Task: estimate the HSE06 result for orthorhombic Al₂MoTi in Imm2.
Answer: mean Fermi velocity 3.694 10⁵ m/s

Q: What does r²SCAN+rVV10 give for L12 AgCu₃ in Pm3̄m (remark: doubtful)?
A: The mean Fermi velocity is 8.985 10⁵ m/s.

Q: What does LDA give for orthorhombic CuLaNiY in Amm2 (remark: doubtful)?
A: The mean Fermi velocity is 3.100 10⁵ m/s.

Task: estimate the HSE06 result for tetragonal GaLa₂Pd in P4/mmm.
Answer: mean Fermi velocity 4.958 10⁵ m/s

Q: What does WC+SOC give for cubic Cr₃W in Fm3̄m (remark: doubtful)?
A: The mean Fermi velocity is 2.786 10⁵ m/s.

Q: What does TASK give for tetragonal GaInScZr in P4mm (remark: doubtful)?
A: The mean Fermi velocity is 3.096 10⁵ m/s.

Q: What does LDA give for cubic CuLaPdY in F4̄3m (remark: doubtful)?
A: The mean Fermi velocity is 3.706 10⁵ m/s.

Q: What does LDA give for AgInSe2 in P3m1 (remark: doubtful)?
A: The mean Fermi velocity is 2.729 10⁵ m/s.

Q: What does BEEF-vdW give for tetragonal InNi₃ in I4/mmm?
A: The mean Fermi velocity is 1.943 10⁵ m/s.

Q: What does r²SCAN give for tetragonal Hf₂RuZn in P4/mmm (remark: doubtful)?
A: The mean Fermi velocity is 3.907 10⁵ m/s.

Task: estimate the rMS-RPBEl result for rhombohedral CaGaRhSr in R3m (remark: doubtful).
Answer: mean Fermi velocity 4.091 10⁵ m/s

Task: estimate the r²SCAN result for ScNi2Zn in P4/mmm (remark: doubtful).
Answer: mean Fermi velocity 4.594 10⁵ m/s